First-principles data

Calculations on zinc-doped GaAlAs2 (P-4m2) with [Zn_Ga] = 1.4×10²¹ cm⁻³ (12.5% of that sublattice) (long-range-ordered alloy, regularly spaced neutral dopants, constrained to the pristine r2SCAN cell, no SO coupling) with TASK on r²SCAN geometries (remark: not checked against measurements) yield a shift with doping of the lowest-lying state of the split conduction band minimum (CBM) of 0.082 eV, a spectral weight of the lowest level of the split conduction band edge of 50 %, a dopant-induced shift of the second-lowest CBM sublevel of 0.307 eV and a spectral weight carried by the second-lowest level arising from the conduction-band-edge splitting of 45 %. Calculations on ZnO (P63mc) with Tl on 1.39% of the Zn sites (5.9×10²⁰ cm⁻³) (periodic array of neutral dopants, at the undoped r2SCAN lattice, no spin-orbit coupling) with TASK on r²SCAN geometries (remark: not checked against measurements; its carriers are neither clearly free nor bound; the conduction band edge is ill-defined) yield a doping-induced shift of the lowest sublevel of the split conduction band edge (majority spin) of -0.703 eV, a spectral weight of the lowest majority-spin level of the split conduction band minimum of 46 %, an energy shift upon doping of the second-lowest majority-spin level of the split conduction band minimum of 0.417 eV and a spectral weight of the second-lowest level into which the conduction band edge splits, majority spin of 53 %. Calculations on Zn2SnO4 (P4122) with Ti on 3.12% of the Zn sites (7.7×10²⁰ cm⁻³) (periodic array of neutral dopants, site beside 6 O, at the undoped r2SCAN lattice, no spin-orbit coupling) with TASK on r²SCAN geometries (remark: not checked against measurements) yield a doping-induced shift of the lowest sublevel of the split conduction band edge (majority spin) of -0.058 eV, a spectral weight of the lowest majority-spin level of the split conduction band minimum of 85 %, an energy shift upon doping of the second-lowest majority-spin level of the split conduction band minimum of 0.114 eV and a spectral weight of the second-lowest level into which the conduction band edge splits, majority spin of 13 %. With TASK on r²SCAN geometries, we obtain for In_Zn-doped cubic ZnS (F-43m) at 6.25% Zn-site occupancy (1.6×10^21 cm^-3) (neutral dopants arranged periodically, fixed undoped r2SCAN cell, without spin-orbit interaction) (remark: not checked against measurements; the conduction band edge is ill-defined) a doping-induced shift of the lowest sublevel of the split conduction band edge (majority spin) of -1.180 eV, a spectral weight of the lowest majority-spin level of the split conduction band minimum of 38 %, an energy shift upon doping of the second-lowest majority-spin level of the split conduction band minimum of 0.321 eV and a spectral weight of the second-lowest level into which the conduction band edge splits, majority spin of 60 %. With TASK on r²SCAN geometries, we obtain for V-doped 3C-SiC (F-43m) with 6.25% of the Si sites substituted (3.0×10²¹ cm⁻³) (without spin-orbit coupling, r2SCAN cell size and shape kept as before doping, periodically spaced neutral dopants, local point group -42m) (remark: not checked against measurements; another form is close in energy, and other methods may prefer it) a doping-induced shift of the lowest sublevel of the split conduction band edge (majority spin) of -0.041 eV, a spectral weight of the lowest majority-spin level of the split conduction band minimum of 80 %, an energy shift upon doping of the second-lowest majority-spin level of the split conduction band minimum of 1.995 eV and a spectral weight of the second-lowest level into which the conduction band edge splits, majority spin of 8 %.